## trigonal lithium barium calcium arsenide Li2BaCaAs2 (P-3m1, no. 164), at the lattice parameters of Li2BaCaP2
PBE0 results
remark: without LO-TO splitting
maximum zone-center phonon frequency (no LO-TO splitting): 433 cm^-1

## Zn3Cd2In2S8 (F222), -3.6% biaxial strain in the (001) plane, other dimensions held
DFT-r2SCAN results
remark: without LO-TO splitting
maximum zone-center phonon frequency (no LO-TO splitting): 357 cm^-1

## monoclinic MgGeP2O8 (C2/m, no. 12), under uniaxial strain of -1% in the [001] direction
DFT-PBEsol results
remark: without LO-TO splitting
maximum zone-center phonon frequency (no LO-TO splitting): 1223 cm^-1

## CsZnAs (P-6m2)
MACE-MPA-0 (machine-learned potential) results
remark: without LO-TO splitting
maximum zone-center phonon frequency (no LO-TO splitting): 194 cm^-1

## Ti3RhZn2 (P4mm)
DFT-r2SCAN results
remark: without LO-TO splitting
maximum zone-center phonon frequency (no LO-TO splitting): 302 cm^-1

## α-Bi2SeO5 (Aem2), +0.8% uniaxial strain along [001]
r²SCAN+D3(BJ) results
remark: without LO-TO splitting
maximum zone-center phonon frequency (no LO-TO splitting): 818 cm^-1

## trigonal strontium lead selenide SrPb2Se3 (P-3m1, no. 164)
DFT-PBEsol results
remark: without LO-TO splitting
maximum zone-center phonon frequency (no LO-TO splitting): 163 cm^-1

## trigonal AlGa3N3As (P3m1, no. 156), [1-100], [11-20] shear strain component = +3.6%
PET-OMat-S (machine-learned potential) results
remark: without LO-TO splitting
maximum zone-center phonon frequency (no LO-TO splitting): 610 cm^-1

## PtMn3N antiperovskite
DFT-PBEsol results
remark: not the ground state; without LO-TO splitting
maximum zone-center phonon frequency (no LO-TO splitting): 558 cm^-1

## MgTa2S6 (C2/m)
DFT-PBEsol results
remark: without LO-TO splitting
maximum zone-center phonon frequency (no LO-TO splitting): 482 cm^-1

## tetragonal Sb3Al2N5 (I-4m2, no. 119)
DFT-r2SCAN results
remark: without LO-TO splitting
maximum zone-center phonon frequency (no LO-TO splitting): 721 cm^-1

## In3Ga5P2As6 (R3m), at 1 GPa
MACE-MPA-0 (machine-learned potential) results
remark: without LO-TO splitting
maximum zone-center phonon frequency (no LO-TO splitting): 348 cm^-1